Calculated properties

the reaction SiHF3* → SiHF2* + F* on Ru/Si-terminated CsCl-type RuSi(110) by harmonic transition-state theory on r2SCAN+rVV10//rev-vdW-DF2 (remark: the same calculation in rev-vdW-DF2 missed its lab check on barriers; the barrier may be too low, as DFT didn't follow the whole path; it probably has a faster way to split; DFT didn't follow the whole path) => log10 of the backward rate constant in s⁻¹ (300 °C, per site at unit coverages) -0.9, log10 of the reaction probability per collision from the gas (300 °C) -10.3
amorphous InGaZnO4 (cooled at 270 K/ps), defect-free by r2SCAN ΔSCF (remark: such values missed their lab check; a learned potential made the glass) => change in the mean binding-energy difference O 1s less Ga 2p (relative to crystalline β-Ga2O3, mean over 8 quenched samples) -0.36 eV, change in the mean binding-energy difference O 1s less Ga 2p (relative to crystalline β-Ga2O3, lowest of 8 quenched samples) -0.50 eV, change in the mean binding-energy difference O 1s less Ga 2p (relative to crystalline β-Ga2O3, highest of 8 quenched samples) -0.23 eV, scatter (1σ) of the change in the mean binding-energy difference O 1s less Ga 2p (over 8 quenched samples) 0.09 eV, change in the mean binding-energy difference O 1s less In 3d (relative to crystalline In2O3, mean over 8 quenched samples) 0.11 eV, change in the mean binding-energy difference O 1s less In 3d (relative to crystalline In2O3, lowest of 8 quenched samples) -0.01 eV
Ti(NH3)Br2 adsorbed on N/Ti-terminated TiN(100) by optB88-vdW//rev-vdW-DF2 (remark: the same calculation in rev-vdW-DF2 missed its lab check) => formation energy (against Ti(s), HBr(g), NH3(g) and H2(g)) -5.01 eV
reaction AsH2Br(g) → AsHBr(g) + H(g) by r2SCAN-D4//ωB97X-D3(BJ) (remark: not checked against measurements) => bond dissociation energy at 0 K 2.85 eV
OH-terminated amorphous SiO2 (4.1 OH nm⁻²), reaction O-H* + Ru(EtCp)2 → O-Ru(EtCp)* + EtCpH (Ru(EtCp)2 = bis(ethylcyclopentadienyl)ruthenium) at a full inhibitor layer of trimethoxy(propyl)silane (bound by Si(nPr)(OMe)3 + H* → SiC5H13O2* + CH4O; 2.8 per nm²), less one molecule per cell,, A = 1.45 nm², P = 10 Pa by transition-state theory on rev-vdW-DF2//r2SCAN+rVV10 (remark: not checked against measurements; one patch of a glass that a learned potential made; the slab has a lower form; with estimated vibrations) => log10 of the net rate per site in s⁻¹, ignoring competing reactions (150 °C) -24.2, log10 of the net rate per site in s⁻¹, ignoring competing reactions (250 °C) -19.8, log10 of the net rate per site in s⁻¹, ignoring competing reactions (350 °C) -17.0
short-circuited TaC(111)/Hf0.5Zr0.5O2(001)/TaC(111) capacitor with a polar Pca2_1 film and Ta-terminated electrodes, 8 cation planes thick, ordered alloy, rock-salt TaC strained to fit the film, abrupt single-domain model, polarization counted from cubic fluorite, at the interface that the polarization points away from by r2SCAN+rVV10 (remark: not checked against measurements) => areal density of contacts from the film's O to the electrode's Ta 22.7 per nm², shortest length of contacts from the film's O to the electrode's Ta 2.12 Å, mean length of contacts from the film's O to the electrode's Ta 2.23 Å, areal density of contacts from the film's Zr to the electrode's Ta 11.4 per nm², shortest length of contacts from the film's Zr to the electrode's Ta 2.98 Å, mean length of contacts from the film's Zr to the electrode's Ta 3.47 Å
ZrO2:Sm (Pca2₁, 6.25% cation-site substitution, 1.56% of O sites vacant for charge balance), cell and ions relaxed to zero stress, single Zr30Sm2O63 SQS cell by HSE06 (remark: not checked against measurements) => mean optical permittivity 4.62
gas-phase dissociation AsH(NMe2)⁻ → AsH⁻ + NMe2 by ωB97M-V//ωB97X-D3(BJ) (remark: not checked against measurements) => dissociation energy at 0 K 2.22 eV
LiRuIn2 (space group #225), DFT-r2SCAN optimised crystal structure by HSE06 + Boltzmann transport with a constant mean free path (remark: the same calculation in r2SCAN missed its lab check; the mean Hall coefficient's sign depends on the scattering that is assumed) => ordinary weak-field Hall coefficient at 295 K (negative if electron-like) -0.533 ×10⁻¹⁰ m³/C
a-InGaZnO (In:Ga:Zn = 3:1:2), Ga atom (bonded to 4 O; to 5 O without the defect; 2.29 Å from the defect) at an O vacancy (charge 0; the missing O was bonded to 2 In and 1 Ga; nearest metals In at 1.7 Å, In at 1.9 Å, Ga at 2.3 Å, In at 3.3 Å and In at 3.7 Å) by r²SCAN (remark: not checked against measurements; a learned potential made the glass; it may ionize in a larger cell; with the core hole its sign may differ) => initial-state Ga 1s binding-energy shift (relative to its element's mean in the defect-free film) 0.04 eV, initial-state Ga 1s binding-energy shift (relative to the same atom without the defect) 0.23 eV
amorphous GeS2, reaction Ge-S + HF → Ge-F + H-S of one molecule with one Ge-S bond, at one 2.25 Å bond picked for a low transition state, with the attacked Ge bonded to 4 S, and the leaving S to 2 Ge at an angle of 104° to the bond, before the molecule comes by r2SCAN+rVV10 (remark: a learned potential made the glass) => Bader charge of the attacked Ge 1.39 e, Bader charge of the leaving S -0.67 e
Al(Me-amd)(CH3)2 adsorbed on Al-terminated RuAl(100), Me-amd: N,N'-dimethylacetamidinate by rev-vdW-DF2 (remark: this method missed its lab check) => adsorption energy (negative if bound) -1.87 eV, formation energy (against Al(s), CH4(g), NH3(g) and H2(g)) 2.72 eV
the reaction CCHCHCHO* → CCHCCHO* + H* on Mo(321) by rev-vdW-DF2 (remark: this method missed its lab check) => activation barrier from the adsorbed reactant 0.53 eV
Ruddlesden-Popper Ba2HfO4, (001) film at 0% biaxial strain, space group I4/mmm by PBEsol (remark: not checked against measurements) => lowest zone-center optical phonon (28-atom cell, no LO-TO splitting) 38 cm-1, highest zone-center optical phonon (28-atom cell, no LO-TO splitting) 801 cm-1
Ru-substituted ScSi(010) (Sc-terminated, one Sc → Ru, site depth 2.6 Å), axes c < a < b by BEEF-vdW on rescaled rev-vdW-DF2 geometries (remark: the same calculation in rev-vdW-DF2 missed its lab check on pure metals) => substitution energy (Ru taken from solid Ru, Sc returned to solid Sc) 1.80 eV
dissociative (e,2e) reaction of gas-phase SbO(OH) leading to neutral Sb(OH) and the O⁺ ion by CCSD(T)//ωB97X-D3(BJ) (remark: not checked against measurements) => thermochemical threshold energy at 0 K 18.37 eV
gaseous GeF4(PMe3)⁺, doublet, in loosely held pieces, cation of: tetrafluoro(trimethylphosphine)germanium by ωB97X-D3(BJ) => Hirshfeld charge on the Ge atom 0.79 e, least positive Hirshfeld charge on one F atom -0.19 e, most positive Hirshfeld charge on one F atom -0.17 e, Hirshfeld spin population on the Ge atom 0.01, lowest Hirshfeld spin population on one F atom 0.00, highest Hirshfeld spin population on one F atom 0.01
amorphous oxide of Ga and Zn in the atomic ratio 1:1, Zn atom (neighbours O at 1.95, 2.00, 2.07 and 2.14 Å; nearest metal Ga at 2.98 Å; 4.01 Å from the defect) at an O vacancy (charge +1; the missing O was bonded to 2 Ga and 1 Zn; nearest metals Ga at 1.5 Å, Ga at 2.0 Å, Zn at 2.1 Å, Ga at 3.3 Å and Ga at 3.4 Å) by LAK on r2SCAN geometries (remark: a learned potential made the glass; this form is never the stable one in HSE06) => net s spin on the atom (in its PAW sphere) 0.002 electrons, net p spin on the atom (in its PAW sphere) 0.002 electrons, net d spin on the atom (in its PAW sphere) 0.002 electrons
VSi2 (space group P6222), Cl on Si's site by RPBE (remark: not checked against measurements) => formation energy relative to that of Cl's most stable site (extreme V-rich limit, where a native defect costs no energy) 0.00 eV, formation energy relative to that of Cl's most stable site (extreme Si-rich limit, where a native defect costs no energy) 0.98 eV, formation energy relative to that of Cl's most stable site (chemical potentials midway between their two extremes) 0.00 eV
pristine AlN(10-10), surface N atom (bonded to 3 Al, and to C of the adsorbate; level with the adsorbate-free surface's top heavy atom) beside intact adsorbed HCOOH, coverage 1.08 × 10¹⁴ cm⁻² by r2SCAN on r2SCAN+rVV10 geometries (remark: at best metastable, as a reacted form is lower) => Bader charge of N (ground state) -1.96 e, Bader charge of N (with the core hole, counting its charge) -1.54 e
baddeleyite-type HfO2, Mo_i, net spin moment: 1 μB for charge +3, 2 μB for charge +2, metastable defect configuration for charge +3 by r²SCAN (remark: such energies were too low in their lab check) => vertical emission energy if radiative (electron capture at charge +3) 1.82 eV, vertical photoionization energy (electron release from charge +2) 3.60 eV
single adatom of Ru on the Ta(110) substrate capped with one pseudomorphic Ti layer by r2SCAN+rVV10 (remark: this method missed its lab check on metal adatoms; the added element's arrangement is assumed) => adsorption energy from the free atom (negative if bound) -6.539 eV
tetragonal (P42/nmc) HfO2:Mn with Mn at a cation-site fraction of 6.25% and compensating V_O at an O-site fraction of 3.12%, cell and ions relaxed to zero stress, single Hf30Mn2O62 SQS cell by LDA (remark: the same calculation in r2SCAN+rVV10 missed its lab check; the tetragonal cell is distorted, and is tetragonal only on average) => energy relative to the polar Pca21 phase 9.9 meV per formula unit
bare W(110), reaction Hf(NO3)4 → HfN4O12* (with its ring open) at a full inhibitor layer of butanethiol (bound by BuSH → C4H9* + S* + ½ H2; 2.7 per nm²), less one molecule per cell,, 1.48 nm² cell, gas at 10 Pa by transition-state theory on r2SCAN+rVV10 (remark: not checked against measurements; a higher saddle may lie on the way; an upper limit; with estimated vibrations) => log10 of the net rate per site in s⁻¹, ignoring competing reactions (150 °C) 4.1, log10 of the net rate per site in s⁻¹, ignoring competing reactions (250 °C) 4.0, log10 of the net rate per site in s⁻¹, ignoring competing reactions (350 °C) 4.0
surface reaction CHCHCHCHC_ads → CCHCHCHC_ads + H_ads on single-crystal Ir(111) by harmonic transition-state theory on optB88-vdW//rev-vdW-DF2 (remark: the same calculation in rev-vdW-DF2 missed its lab check on barriers) => log10 of the forward rate constant in s⁻¹ (200 °C) 8.8, log10 of the forward rate constant in s⁻¹ (300 °C) 9.7, log10 of the forward rate constant in s⁻¹ (400 °C) 10.3, log10 of the backward rate constant in s⁻¹ (300 °C, per site at unit coverages) 5.7
alpha-Al2O3 (space group R-3c), As on O's site, charge +5, As relaxed off the site, like an interstitial beside a vacancy by HSE06 (remark: its small supercell probably lowers the symmetry) => distance from As to O (the 2 nearest O among the neighbors of As and of its starting site) 1.70 Å, distance from As to Al (the 2 nearest Al among the neighbors of As and of its starting site) 2.84 Å, distance from As to Al (the 3rd nearest Al among the neighbors of As and of its starting site) 2.96 Å, distance from As to Al (the 4th nearest Al among the neighbors of As and of its starting site) 2.97 Å
Ru(dmbd)(CO)3 adsorbed on Ru(0001), dmbd: 2,3-dimethylbutadiene by r2SCAN+rVV10//rev-vdW-DF2 (remark: the same calculation in rev-vdW-DF2 missed its lab check on binding energies; a ligand is bound by another atom than usual; some starts fell apart, so it may be short-lived) => harmonic free energy of adsorption at 10 Pa (200 °C) -2.85 eV, harmonic free energy of adsorption at 10 Pa (300 °C) -2.52 eV, harmonic free energy of adsorption at 10 Pa (400 °C) -2.19 eV
hydroxylated MgO(111), with 13.1 bridging OH per nm², band of the symmetric C-H stretch of CH3 bonded to Si (3 modes per cell) at the reacting site after the step O-H* + SiMe3(NMe2) → O-SiMe3* + HNMe2, 0.9 nm² cell by r2SCAN+rVV10 (remark: the product may have lower forms) => mean length of the stretching bonds 1.096 Å, Cartesian force constant between the bond's two atoms (along the bond) 29.6 eV/Å²
gas-phase dissociative ionization e⁻ + Zr(NEtMe) → Zr + NEtMe⁺ (rearranged) + 2 e⁻ by B2GP-PLYP-D3(BJ)//ωB97X-D3(BJ) (remark: not checked against measurements; a ground state's spin is unsure; an atom's spin-orbit lowering may be too small) => thermochemical threshold energy at 0 K 8.68 eV
gas-phase dissociation PCl2(NHMe)⁺ → PCl2⁺ + NHMe by ωB97M-V//ωB97X-D3(BJ) (remark: not checked against measurements) => dissociation energy at 0 K 2.99 eV
P21/c monoclinic phase of HfO2 with Al dopants on 12.5% of cation sites and Ta co-dopants on 12.5%, cell and ions relaxed to zero stress, single Hf24Al4Ta4O64 SQS cell by HSE06 on r2SCAN+rVV10 geometries (remark: not checked against measurements) => energy relative to the polar Pca21 phase -71.1 meV per formula unit
(11-1)/(-1-15)[1-10] asymmetric tilt CSL boundary (Σ = 3) in B1-phase HfN by RPBE (remark: not checked against measurements) => grain boundary energy 1.367 J/m²